HfO2(-111) (monoclinic, hydroxylated, 2.3 terminal OH nm⁻² + 2.3 bridging OH nm⁻²), surface Hf atom (bonded to 6 O, and to S of the adsorbate; 1.8 Å below the adsorbate-free surface's top heavy atom) beside intact adsorbed PhSH, 0.76 nm⁻² coverage
functional: r2SCAN on r2SCAN+rVV10 geometries
Bader charge of Hf (ground state): 2.62 e
Bader charge of Hf (with the core hole, counting its charge): 2.73 e